Compound, Symmetry, System, Functional, Remark, Result
the reaction CCHCHCCHO* → CCHCHC* + HCO* on Ir(111), -, -, rev-vdW-DF2, not checked against measurements, energy of reaction with all species adsorbed separately -0.30 eV
bare Ru(0001) slab, -, "surface Ru atom (bonded to 9 Ru, and to Cl and Mo of the adsorbate; 0.1 Å above the adsorbate-free surface's top heavy atom) beside reacted MoOCl4 (split into ClMoO (on Ru) and 3 × Cl (on Ru)), surface concentration Γ = 0.99 nm⁻²", r²SCAN ΔSCF on r²SCAN+rVV10 geometries, "its lab check passed, but had no case like this; other products may be lower", "EB(Ru 3d5/2) (EF = 0, calibrated to one experimental line) 279.91 eV; EB(Ru 3d5/2) − EB(substrate Ru 3d5/2) -0.09 eV; initial-state contribution to the Ru 3d5/2 core-level shift relative to the substrate peak -0.10 eV; Ru 3d5/2 core-level shift from the substrate line (final-state part only) 0.01 eV"
amorphous In-Ga-Zn oxide (In:Ga:Zn = 4:2:3), -, "Ga atom (bonded to 4 O; to 5 O without the defect; 3.45 Å from the defect) at interstitial H (charge -1; as a hydroxyl; nearest metals Ga at 2.4 Å, Zn at 2.6 Å, Zn at 2.8 Å, In at 2.9 Å and Ga at 3.0 Å)", HSE06 on r²SCAN geometries, "such values missed their lab check; a learned potential made the glass; metals trap two of the electrons, and in HSE06 such forms are almost never as stable as charge +1", C_Q (e²qQ/h) of ⁷¹Ga -17.1 MHz
aluminium nitride, #216, (111) ESF, PBEsol on r²SCAN geometries, not checked against measurements, fault energy per unit area -154 mJ/m²
tungsten hemicarbide, #162, "vacancy-mediated aluminum diffusion, substitutional on the W site, paired with V_W", DFT (r2SCAN), not checked against measurements, "Eb(solute–vacancy), with Eb > 0 for attraction 0.07 eV"
first transition state in the aqueous oxidation of the Si-Si bond of Si(OH)-Si under the dimer of a nine-atom cage cut from Si(100) and capped with H (a cluster model of silicon) by H2O2, -, "3 further explicit waters, etchant at 1 mol/L, multistep oxidation; at this point: Si-O forms and H transfer", ωB97M-V/SMD//B3LYP-D4, -, Si–Si(leaving group) Wiberg bond index 0.82; partial charge on the central Si from IAO population analysis 0.68 e; intrinsic atomic orbital (IAO) charge of the departing silicon 0.07 e; Si-O Wiberg bond order (forming bond) 0.32
amorphous InGaZnO4 cooled from the melt at 3 K/ps, -, "O atom (neighbours Ga at 1.91 Å (which has 5 O), Zn at 1.94 Å (3 O), In at 2.12 Å (5 O); 2.93 Å from the defect) at an O vacancy (charge +1; the missing O was bonded to 1 In, 1 Ga and 2 Zn; nearest metals Ga at 1.6 Å, In at 2.1 Å, Zn at 2.5 Å, Zn at 2.5 Å and Zn at 3.7 Å)", LAK on r²SCAN geometries, a learned potential made the glass; this form is never the stable one in HSE06, l = 0 component of the spin population in the atom's PAW augmentation sphere 0.005 electrons; spin-up minus spin-down p occupancy of the atom's PAW sphere 0.066 electrons
the gas-phase dissociation HCOOMe → OCH3 + HCO, -, parent molecule: methyl formate, r²SCAN-D4//ωB97X-D3(BJ), not checked against measurements, ΔE_diss(0 K) 4.04 eV
F-43m SiGe containing 7.3×10²⁰ cm⁻³ of Pb_Ge defects (3.12% of Ge sites), -, "ordered alloy phase, periodic dopants in the neutral charge state, undoped r2SCAN lattice vectors, spin-orbit effects omitted", HSE06 on r²SCAN geometries, not checked against measurements, "height of the L valley above the bottom of the conduction band in the pure host 0.427 eV; change in L-valley energy upon doping, measured from the conduction band edge 0.010 eV"
W(110) (clean surface), -, "HfCl4 adsorbed on a full inhibitor layer of (dimethylamino)dimethyl(octyl)silane (bound by SiMe2(nOct)(NMe2) → SiC11H26N* + CH3*; 1.3 per nm²), cell footprint 1.48 nm², gas pressure set to 10 Pa", transition-state theory on rev-vdW-DF2//r²SCAN+rVV10, not checked against measurements; it binds more strongly between the inhibitors; rates may be too high at low temperature; with estimated vibrations, "common logarithm of the fraction of sites occupied by the intact molecule at equilibrium at 250 °C, disregarding reactions -8.9"
the gas-phase reaction GeCl3(NiPr2) → GeHCl3 + iPrN=CMe2, -, -, r²SCAN-D4//PBE0-D3(BJ), not checked against measurements, one-step activation enthalpy at 298 K 237.5 kJ/mol
"TiN(111), with a full layer of O in the places of the next N, after adsorbing 3.2 F per nm²", -, in-plane supercell area: 0.93 nm2, rev-vdW-DF2//r²SCAN+rVV10, "a rebuilt layer, which a real surface needn't reach", φ 6.06 eV; work function change upon surface modification 0.25 eV
the gas-phase dissociative ionization e⁻ + AlMe2(O2CH) → AlMe(O2CH)⁺ + CH3 + 2 e⁻, -, -, ωB97M-V//ωB97X-D3(BJ), not checked against measurements, 0 K thermochemical threshold energy 9.97 eV
β-trisilicon tetranitride, -, "hydrogen interstitial defect adjacent to a substitutional carbon impurity at the silicon site, charge state -3, C1 symmetry", PBEsol at r²SCAN's lattice, further local modes may be missing, C–H bond length at the defect 1.088 Å
zinc-blende GeSi, F-43m, Rh on Ge's site, DD-RSH-CAM, not converged with the cell's size, emission FWHM at 300 K for hole capture in charge state -1 0.30 eV
"indium zinc oxide (amorphous, 5 In per 1 Zn)", -, "In atom (bonded to 6 O at 2.09 to 2.42 Å), melt-quench model no. 1, without defects", LAK on r²SCAN geometries, "such values missed their lab check, which had only other elements; a learned potential made the glass; the sign means little, as η is near 1", quadrupole coupling constant C_Q of ¹¹⁵In 111 MHz
one hydrogen atom per cell adsorbed on Os2Al3-type Ru2Al3(110), -, surface area per cell: 155 Å², LAK + Boltzmann transport, the same calculation in r2SCAN missed its lab check on pure metals, "surface diffuseness 1 − p (0 = fully specular) 0.559; excess resistivity × film thickness per surface, thick-film limit, mean over current directions 28.66 μΩ cm nm; one surface's contribution to (ρ − ρ0)d in a thick film with current along [1-10] 19.03 μΩ cm nm; one surface's contribution to (ρ − ρ0)d in a thick film with current along [001] 38.31 μΩ cm nm; cross section for diffuse scattering per defect 23.6 Å²; resistivity-thickness product increment from surface defects, per unit areal density (1 nm⁻²), referenced to the clean surface 12.08 μΩ cm nm"
F-43m 3C-SiC with B impurities filling 3.12% of the Si sites (N_B = 1.5×10²¹ cm⁻³), -, "neutral dopants in a periodic supercell, undoped r2SCAN lattice parameters, without SOC", TASK on r²SCAN geometries, not checked against measurements, impurity scattering potential for holes (rms matrix element times cell volume) at q = 0.72 Å⁻¹ and 0.16 eV from the valence band edge 25 eV Å³
second transition state in the aqueous cleavage of the Ge-Ge bond of GeH(SiH3)2-GeH3 (a cluster model of SiGe) by OH⁻, -, "3 further explicit waters, etchant at 1 mol/L, direct path with no adduct; at this point: H transfer", B3LYP-D4/C-PCM, -, germanium–germanium separation along the bond to the leaving group 4.172 Å; modulus of the imaginary frequency ωi 1311 cm-1
"In-Ga-Zn oxide (amorphous, 2:1:2 metal atomic ratio)", -, "In atom (neighbours O at 2.10, 2.19, 2.22, 2.27 and 2.28 Å; H at 1.89 Å; nearest metal In at 3.24 Å; 1.89 Å from the defect) at an O vacancy holding two H (charge 0; as two H on metals; the missing O was bonded to 2 In and 2 Zn; nearest metals In at 2.2 Å, In at 2.2 Å, Zn at 2.6 Å, Zn at 3.1 Å and In at 3.7 Å)", HSE06 on r²SCAN geometries, "such values missed their lab check, which had only other elements; a learned potential made the glass; the sign means little, as η is near 1", quadrupole coupling constant C_Q of ¹¹⁵In -122 MHz; quadrupole asymmetry parameter η 0.90
an isolated pair of neutral He and Os atoms, -, "lowest electronic state found, head-on collision, by centre-of-mass energy", scalar-relativistic MP2, not checked against measurements, distance of closest approach at 300 eV 0.4729 Å; distance of closest approach at 1000 eV 0.300 Å; distance of closest approach at 3000 eV 0.1841 Å
am-SiO2 with a surface concentration of 4.1 Si-CH3 moieties per nm², -, "O atom (in a molecule with no bond to the surface; bonded to H and C; donating an H bond to O) of intact adsorbed CF3COOH, surface concentration Γ = 0.69 nm⁻²", PBEsol ΔSCF on r²SCAN+rVV10 geometries, "its lab check passed, but had no case like this; one small patch, and a learned potential made the glass", O 1s XPS binding energy referred to the vacuum level of the surface before adsorption and calibrated to a single measured peak 539.13 eV; EB(O 1s) − EB(substrate O 1s) 1.82 eV
isolated Cu adatom on Cu(111) with in-surface Ti at a concentration of 1/4 ML, -, -, r²SCAN+rVV10, the added element's arrangement is assumed, "shortest distance to an Cu atom at the most stable adsorption site 2.36 Å; height h at the preferred adsorption site, above the top atom of the clean surface 1.48 Å; atoms-in-molecules (AIM) charge at the lowest-energy site -0.15 e; adatom local spin magnetic moment, magnitude, by Hirshfeld analysis at the energetically most favourable site 0.02 μB"
"O3/H:4H-SiC(0001), with each top-layer Si bonded to a single H", -, 1.02 intact molecules per nm², ωB97M-V//r²SCAN+rVV10, "not checked against measurements; at best metastable, as a reacted form is lower in r2SCAN+rVV10", "adsorption energy, defined as E(adsorbate/surface) − E(surface) − E(free adsorbate) -0.15 eV"